Simulation summary

Q: What does PBEsol give for a nitrogen substitutional on oxygen (6-fold site) in tetragonal SrHfO3 (substitution level 1/18)?
A: The net magnetic moment of the simulation cell (spin only) is 1 μ_B and the highest spin magnetic moment among all atomic sites is 0.465 μ_B.

Q: What does PBE give for a niobium substitutional on germanium in GeSi3O8 [Cmmm] (substitution level 1/4)?
A: The net magnetic moment of the simulation cell (spin only) is 1 μ_B and the highest spin magnetic moment among all atomic sites is 0.456 μ_B.

Q: What does PBE+D3(BJ) give for Si substituting for P in Cd2PI [R3m] (1 in 7) (remark: doubtful: the moment doesn't fit the electron count, so bands are partly filled on this k-mesh)?
A: The net magnetic moment of the simulation cell (spin only) is 0.553 μ_B and the highest spin magnetic moment among all atomic sites is 0.053 μ_B.

Q: What does r2SCAN+D3(BJ)-ATM give for a neutral Ar interstitial in VOCl [Pmmn] (under +1.5% of biaxial strain in the (001) plane, 24-atom cell)?
A: The net magnetic moment of the simulation cell (spin only) is 16 μ_B and the highest spin magnetic moment among all atomic sites is 1.557 μ_B.

Q: What does PBE give for a neutral N vacancy (site 6 of 6) in InGa2Al3N6 [Cm] (36-atom cell) (remark: doubtful: the moment doesn't fit the electron count, so bands are partly filled on this k-mesh)?
A: The net magnetic moment of the simulation cell (spin only) is 0.691 μ_B and the highest spin magnetic moment among all atomic sites is 0.042 μ_B.

Q: What does r2SCAN+rVV10 give for a nitrogen substitutional on oxygen (site 3 of 8) in CdZn3O4 [P3m1] (substitution level 1/24)?
A: The net magnetic moment of the simulation cell (spin only) is 0.964 μ_B and the highest spin magnetic moment among all atomic sites is 0.355 μ_B.

Q: What does PBEsol give for a neutral arsenic-on-aluminum antisite (site 5 of 6) in Al6PAs5 [Pm] (24-atom host supercell)?
A: The net magnetic moment of the simulation cell (spin only) is 0.009 μ_B and the highest spin magnetic moment among all atomic sites is 0.001 μ_B.

Task: estimate the PBE result for As substituting for C in zinc-blende TiC [F-43m] (1 in 16) (remark: doubtful: the moment doesn't fit the electron count, so bands are partly filled on this k-mesh).
Answer: net magnetic moment of the simulation cell (spin only) 0.507 μ_B and highest spin magnetic moment among all atomic sites 0.031 μ_B